Computed values

B1 sodium hydride, +1% biaxial strain in (001), no Poisson relaxation by SCAN => calculated energy gap 4.3 eV
trigonal InGa₃Se₄ [No. 156], under biaxial strain of -1% in the (0001) plane by PBE+D3(BJ) => calculated energy gap 0.8 eV
trigonal Te₂MoO₉ [No. 164] by HSE06@PBE => calculated energy gap 2.0 eV
cubic perovskite lanthanum aluminum oxide, under biaxial strain of +2.25% in the (001) plane by GGA-PBE => calculated energy gap 3.1 eV [observed: unstrained LaAlO3 (perovskite): band gap 5.6 eV (d-state bandgap)]